First-principles data

Formula, Symmetry, Case, Method, Remark, Result
ordered In₀.₂₅Ga₀.₇₅Sb, No. 25, "neutral Ga-on-Sb antisite (next to 4 Ga), 32-atom host supercell, chemical potentials taken from the elemental phases", r2SCAN+rVV10+SOC, doubtful: it includes the strain energy of another functional's geometry, formation energy 1.35 eV
Lu₂MoO₆, No. 121, "(101)-oriented surface, thickness t = 7.7 Å", HSE06 hybrid DFT, -, calculated electronic band gap 4.96 eV
CdHgSSe, Pmn21, "(100) surface, 4.2 Å film", HISS, -, electron affinity (EA) 3.63 eV
CoSi31, P1, far pair, r2SCAN meta-GGA, doubtful: a label or description may not fit the structure that was computed, shortest Co···Co pair distance d_min 3.833 Å
Ru₂CuO₆, No. 136, "neutral H interstitial, 36-atom host supercell, chemical potentials taken from the elemental phases", DFT (PBEsol), -, formation energy -0.90 eV
Cu₁₁Al, No. 189, -, DFT (PBEsol), doubtful, D(E) averaged from about 0.4 eV below to about 0.4 eV above EF 0.285 states/eV per atom
Zr₂NiCu, No. 11, "(010)-oriented surface, thickness t = 8.3 Å", HSE06 hybrid DFT, -, D(E) averaged from about 0.2 eV below to about 0.2 eV above EF 0.631 states/eV per atom
CoCu₂Al₂, No. 160, "substitutional In on the Al site (next to 9 Al and 3 Co), 1/14 substitution", r2SCAN meta-GGA, -, D(E) averaged from about 0.4 eV below to about 0.4 eV above EF 0.447 states/eV per atom; degree of spin polarisation around EF -31.91 %; total magnetic moment per cell 10.63 μB; highest spin magnetic moment among all atomic sites 1.723 μB
Ru₂CoNi, No. 187, "neutral Ni-on-Ru antisite, 36-atom host supercell", DFT (PBEsol), doubtful, total magnetic moment per cell 7.371 μB
Co₃Ru₃Ge₂Si, No. 189, -, r2SCAN meta-GGA, -, formation energy from the elements -0.12 eV atom⁻¹
YFe2AsP, Fmm2, -, DFT (PBEsol), -, volume 14.3 A^3/atom
CaBi₂F₈, No. 139, "(101)-oriented surface, thickness t = 10.0 Å", GW (G0W0@r2SCAN), -, calculated minimum vertical band gap 7.735 eV